First-principles data

[r2SCAN] rhombohedral AlVO3 (space group R-3): calculated density = 4.53 g/cm³, E_compound − E_competing phases = 29 meV/atom, E_coh = 6.31 eV per atom